DFT results

With PBEsol+D3, we obtain for MgS (space group P63mc, #186) (-0.5% uniaxial strain along [1-100]) a strain-induced change in total energy of 0.091 meV/atom and a σ_uniaxial (tensile > 0) of -0.253 GPa.